Calculated properties

1. amorphous InGaZnO4 with a surface OH concentration of 6.9 per nm², reaction O-H* + O-Ta(NtBu)(NEt2)2* → (O)2Ta(NtBu)(NEt2)* + HNEt2 (later ligand exchange; following O-H* + Ta(NtBu)(NEt2)3 → O-Ta(NtBu)(NEt2)2* + HNEt2; the grafted Ta is bonded to two O of the surface), 1.16 nm² slab cell: RPBE//r2SCAN+rVV10 (remark: not checked against measurements; one patch of a glass that a learned potential made) reaction energy including product desorption -0.37 eV, reaction energy ΔE before by-product desorption, products adsorbed 0.76 eV, energy needed to release the adsorbed product into the gas phase -1.13 eV
2. OsSi in Pm-3m, free-standing 0.44 nm diameter [111] nanowire, 6 atoms per repeat, as Os3Si3: PBEsol on rescaled r2SCAN geometries density of states at the Fermi level 1.29 states/(eV atom)
3. Ta/Ir(111) (single adatom, B step, triangular microfacet): r2SCAN+rVV10 (remark: the program warned about an electronic state) E_step − E_terrace (adatom at the lower step edge) -1.096 eV
4. gaseous P(SH)3, name: tris(sulfanyl)phosphine: binary-encounter-Bethe (BEB) theory on G0W0 levels//ωB97X-D3(BJ) (remark: not checked against measurements) σ_ion (total, electron impact, 70 eV) 16.6 Å², σ_ion (total, electron impact, 100 eV) 15.4 Å², σ_ion (total, electron impact, 200 eV) 11.4 Å², σ_ion (total, electron impact, 500 eV) 6.29 Å², σ_ion (total, electron impact, 1000 eV) 3.72 Å²
5. palladium in Fm-3m, no. 225, I interstitial defect, additional low-lying site, I in 7-fold Pd coordination, offset by 1.79 Å from the nearest unrelaxed Pd position: r2SCAN (remark: run without spin, though r2SCAN would give the crystal moments) ħω_min of the three I normal modes (frozen host) 24 meV, ħω_2 of I in the frozen host (ω_1 ≤ ω_2 ≤ ω_3) 26 meV, energy of the highest of the three local vibrational modes of I in a frozen host lattice 26 meV
6. amorphous Ga-Zn oxide (Ga:Zn = 5:1), O atom (neighbours Ga at 1.77 Å (which has 4 O), Ga at 1.78 Å (4 O); 2.84 Å from the defect) at an O vacancy (charge +2; the missing O was bonded to 3 Ga; nearest metals Ga at 2.2 Å, Ga at 2.4 Å, Ga at 2.5 Å, Ga at 2.5 Å and Ga at 2.8 Å): r2SCAN with a full core hole (remark: such values missed their lab check; a learned potential made the glass; includes a lasting rearrangement of the glass) O K-edge absorption onset shift relative to the same atom without the defect -1.37 eV, O K-edge XAS centroid shift vs. the same atom in the defect-free structure 0.01 eV
7. amorphous SiO2 with 4.1 OH per nm², band of the umbrella of SiH3 bonded to O (one mode per cell) at the reacting site after the step O-H* + SiH3(NiPr2) → O-SiH3* + HNiPr2, 1.5 nm² cell: r2SCAN+rVV10 (remark: one small patch, and a learned potential made the glass; the product may have lower forms) contribution of the assigned motion to the band 61 %
8. Rh(C3H4N2)(OH)(H2O)4²⁺ (aq), octahedral, singlet, ligand bound by 1 ring N, protonated at ring N; ligand, in any protonation state: pyrazole: B3LYP-D4/C-PCM with no outer waters maximum harmonic frequency ω_max 3790 cm^-1
9. monoclinic (P21/c) HfO2 with Ba on 6.25% of the cation sites and Ta on 12.5% of the cation sites, stress-free, one quasi-random Hf26Ta4Ba2O64 cell: r2SCAN+rVV10 density 9.727 g/cm^3, effective frequency of the polar lattice vibrations 311 cm^-1
10. wurtzite beryllium monoxide, La substituting for Be, defect charge +1, concentration 1e20 cm⁻³, carrier-phonon scattering not included: PBEsol (partly with r2SCAN force constants) + T-matrix and Boltzmann transport (remark: the same calculation in r2SCAN missed its lab check on dopants that give free carriers; the defect's scattering is probably a little low) mode-averaged phonon-defect scattering rate at 3 THz with only the interatomic force constants (IFCs) perturbed 7.4 ns⁻¹, mode-averaged phonon-defect scattering rate at 4 THz with only the interatomic force constants (IFCs) perturbed 41 ns⁻¹, mode-averaged phonon-defect scattering rate at 6 THz with only the interatomic force constants (IFCs) perturbed 270 ns⁻¹, mode-averaged phonon-defect scattering rate at 8 THz with only the interatomic force constants (IFCs) perturbed 180 ns⁻¹, mode-averaged phonon-defect scattering rate at 12 THz with only the interatomic force constants (IFCs) perturbed 150 ns⁻¹, mode-averaged phonon-defect scattering rate at 16 THz with only the interatomic force constants (IFCs) perturbed 150 ns⁻¹
11. bare Mo(110), band of the rock of CH3 bonded to three Mo (the higher in wavenumber of 2 such; one mode per cell) at the reacting site after the step GaMe3 → GaMe2* + Me*, 1.1 nm² cell: rev-vdW-DF2 (remark: not checked against measurements; the product may have lower forms) infrared intensity per cell for polarization perpendicular to the surface 0.0 km/mol
12. NH3* → NH2* + H* on Ru(0001) with 1.9 Me-amd per nm², 1.59 nm² cell, Me-amd: N,N'-dimethylacetamidinate: harmonic transition-state theory on RPBE//rev-vdW-DF2 log10 of the forward rate constant in s⁻¹ at 200 °C 1.0, log10 of the forward rate constant in s⁻¹ at 300 °C 2.9, log10 of the forward rate constant in s⁻¹ at 400 °C 4.3, log10 of the backward rate constant in site⁻¹ s⁻¹ at 300 °C and unit coverages -0.9
13. wurtzite gallium mononitride in P63mc, no. 186, Li substituting for Ga neighboring Mg substituting for Ga, charge -1, spin 1, about Cs symmetry, nucleus: Ga with 4 N at 1.90 to 1.96 Å, 3.93 Å from the atom with the most spin, mean of 2 alike: HSE06 (remark: the isotropic part lacks core polarization) A_iso(⁶⁹Ga) -48.6 MHz, ⁶⁹Ga anisotropic hyperfine parameter b (A∥ = a + 2b) 0.67 MHz
14. gaseous MoH2(NH2NH)(EtCp): ωB97X-D3(BJ) electric dipole magnitude 3.66 D
15. decomposition of adsorbed Mo(NH2)I4 to adsorbed MoI4 and NH2 over the Mo/N-terminated (001) surface of β-Mo2N: rev-vdW-DF2 (remark: this method missed its lab check; close to its periodic image, so may depend on the cell's size; only an estimate, as no saddle converged; a reactant or product has no intact minimum; further bonds break past the saddle) reaction barrier measured from the adsorbed reactant 0.72 eV
16. rhombohedral lanthanum aluminium oxide in R-3c, no. 167, Ni interstitial defect, μ_i = μ_i(pure element) for every species: rev-vdW-DF2 with HSE06 band edges (remark: a lower state may be missing; not checked against measurements) defect formation energy at mid-gap 4.52 eV, favored charge state for the Fermi level at the gap center 1 e
17. polar orthorhombic hafnium(IV) oxide in Pca21, no. 29, C substituting for O neighboring F substituting for O, charge +2, spin 1/2, on the O site with 3 Hf at a mean 2.10 Å and the O site with 3 Hf at a mean 2.10 Å, about C1 symmetry, nucleus: Hf with 7 O at 2.04 to 2.21 Å and 1 C at 2.85 Å, 2.85 Å from the atom with the most spin: HSE06 (remark: the electron may be partly the host's own; the isotropic part lacks core polarization) ¹⁷⁷Hf isotropic hyperfine parameter a_iso 6.94 MHz, ¹⁷⁷Hf dipolar HFC A_dip (A∥ = A_iso + 2A_dip) 1.17 MHz
18. HO2⁻-mediated oxidation of the Si-Si bond of SiF3-Si(SiH3)(GeH3)2 (cluster model for SiGe) in water, microsolvated by 3 additional H2O, c(etchant) = 1 mol/L, oxidation in multiple steps: B3LYP-D4/C-PCM (remark: this method missed its lab check) increase in Gibbs energy at 25 °C across the pair of points setting the barrier in ωB97M-V 23.2 kJ/mol
19. gas-phase dissociative ionization e⁻ + AsMe2(OtBu) → AsMe(OtBu) + CH3⁺ + 2 e⁻: CCSD(T)//ωB97X-D3(BJ) (remark: not checked against measurements) E_th (thermochemical, 0 K) 12.50 eV
20. In-Ga-O in the amorphous phase (In:Ga at. ratio 1:5), O atom (bonded to 1 In and 2 Ga; 2.76 Å from the defect) at an O vacancy (charge 0; the missing O was bonded to 3 Ga; nearest metals Ga at 1.4 Å, Ga at 1.7 Å, Ga at 2.8 Å, Ga at 3.1 Å and Ga at 3.3 Å): r2SCAN (remark: not checked against measurements; a learned potential made the glass; includes a lasting rearrangement of the glass; with the core hole its sign may differ) initial-state O 1s core-level binding energy shift relative to the O average in the defect-free film -0.67 eV, initial-state O 1s core-level binding energy shift relative to the same atom in the defect-free structure -0.27 eV
21. zirconium in P63/mmc, no. 194, C bound to a monovacancy, vacancies in thermal equilibrium, CH4 and H2 partial pressures of 1 bar each, neglecting compound formation: r2SCAN (remark: not checked against measurements; a site further from the vacancy may bind it more; beyond the dilute limit, so only a formal value) base-10 logarithm of the solid solubility of carbon at 800 °C in atoms per matrix atom 0.2
22. ScAl in Pm-3m, no. 221, Ir solute, chemical-potential range limited by precipitation of the pure elements or by vacancies forming spontaneously, without other compounds as competing phases: RPBE on r2SCAN geometries (remark: the same calculation in r2SCAN missed its lab check; this route is in doubt) equilibrium activation energy for diffusion by the Al vacancy mechanism, relative to its most stable site (Sc-rich limit) 2.62 eV, equilibrium activation energy for diffusion by the Al vacancy mechanism, relative to its most stable site (Al-rich limit) 3.49 eV
23. wurtzite ZnO in P63mc, interstitial Fe, charge +2, 4 unpaired electrons, no free-carrier scattering, 1e20 defects/cm³, averaged over directions: PBEsol (partly with r2SCAN force constants) + T-matrix and Boltzmann transport (remark: the same calculation in r2SCAN missed its lab check on dopants that give free carriers; the defect's scattering is probably a little low; leaves out scattering by the defect's spin or reorientation; sensitive to a small gap between the defect's levels) κ_L reduction at 300 K 42 %, thermal resistivity increment ΔW (300 K) 16 m K/kW
24. an extra Al atom in amorphous HfAl2O5, Fermi level at mid-gap: PBEsol on r2SCAN geometries (remark: not checked against measurements; a learned potential made the glass) preferred charge state 3 e
25. β-Ga2O3 in C2/m, Li on Ga's site next to S on O's site, charge -1, spin 1/2, on the Ga site with 4 O at a mean 1.84 Å and the O site with 3 Ga at a mean 1.91 Å, about Cs symmetry, nucleus: Li with 3 O at 1.82 to 1.83 Å and 1 S at 2.37 Å, part of the defect, 2.37 Å from the atom with the most spin: r2SCAN on HSE06 geometries (remark: this charge is never the stable one) contact hyperfine coupling to the lithium-7 nucleus -3.42 MHz, anisotropic ⁷Li hyperfine constant b (A∥ = a + 2b) 1.48 MHz, ⁷Li quadrupole coupling constant (QCC) -0.38 MHz, Voronoi atomic spin population ρ 0.007 electrons
26. antipolar Pbca-ZrO2 with 6.25% of the host cations replaced by lutetium and 1.56% of the oxygen sites left vacant to compensate, film constrained in plane to the (001) net of the polar phase, biaxially strained by 0%, own lowest-energy orientation, alloy modeled by one Zr30Lu2O63 SQS: HSE06 on r2SCAN+rVV10 geometries (remark: not checked against measurements) theoretical energy gap (counting any defect levels) 4.93 eV
27. α-Al2O3 in R-3c, interstitial Pt, charge -1, spin 1/2, about C1 symmetry, nucleus: O with 3 Al at 1.78 to 1.89 Å and 1 Pt at 2.24 Å, 2.24 Å from the atom with the most spin: PBEsol on HSE06 geometries (remark: this charge is never the stable one) isotropic hyperfine parameter a for ¹⁷O -120 MHz, axial component of the ¹⁷O hyperfine tensor, (A∥ − A_iso)/2 -16.5 MHz, ¹⁷O quadrupole coupling constant -1.53 MHz, Voronoi atomic spin population ρ 0.106 electrons
28. MgO(111) (hydroxylated, initial bridging OH: 13.1 nm⁻², OH replaced by Cl: 13.1 nm⁻²), lateral cell area of 0.92 nm²: rev-vdW-DF2//r2SCAN+rVV10 (remark: a rebuilt layer, which a real surface needn't reach) shift of the vacuum level from the unmodified surface, relative to the potential deep in the slab 4.10 eV
29. 3DMAS on a bare Ta(110) slab, not dissociated, surface concentration 0.81E14 cm-2: r2SCAN+rVV10 (remark: this method missed its lab check; partly dissociated, with a bond stretched by over 18%; at best metastable, as a reacted form is lower in r2SCAN+rVV10) ΔE_ads (negative means binding) -2.16 eV
30. titanium carbosilicide in P63/mmc, no. 194, interstitial Na (Na_i) diffusion: RPBE on r2SCAN geometries (remark: not checked against measurements) migration energy in the (001) plane 0.25 eV, upper-bound activation energy for migration in three dimensions 6.22 eV, highest saddle-point energy along the Na diffusion path relative to bulk Na 4.01 eV
31. reaction AlH3(N(CH3)3)* → AlH3* + N(CH3)3* on Al-terminated γ-TiAl(110) precovered with 8.8 Cl per nm², simulation cell of 1.37 nm² in the surface plane: harmonic transition-state theory on optB88-vdW//rev-vdW-DF2 (remark: the same calculation in rev-vdW-DF2 missed its lab check on clean surfaces' barriers; the surface itself rearranges; the layer rearranges into a lower form than its reference; an adsorbed state may be short-lived; it may split as it lands; the layer has a lower arrangement that the search missed; counts from the reactant's rearranged layer; the search may have missed a lower arrangement of the layer; may include a further rebuilding of the surface; the layer is metastable; only an estimate, as no saddle converged; may be too fast, as any rise to the separated fragments isn't counted) log10 of the forward rate constant in s⁻¹ at 200 °C 1.9, log10 of the forward rate constant in s⁻¹ at 300 °C 4.0, log10 of the forward rate constant in s⁻¹ at 400 °C 5.5
32. monoclinic HfO2(010) between TiN(001) electrodes with 7.5 more O per nm², Hf atom (bonded to 6 O at 1.99 to 2.17 Å; 2.0 Å from the defect's centre; 3.1 Å into the monoclinic HfO2(010) from the electrode's outer plane) at an O vacancy (4.1 Å into the monoclinic HfO2(010) from the electrode's outer plane) in a stack: LAK ΔSCF on r2SCAN geometries (remark: atoms' shifts narrowly missed their lab check; one small model of the interface; includes a wider rearrangement of the stack; atoms move off their sites; the defect has rebonded away from its first site; a lower structure may be missing; the oxide's binding energies are probably too high) Hf 4f binding-energy shift from gaseous HfF4 (Fermi-level reference for the solid, vacuum-level reference for the gas) -8.45 eV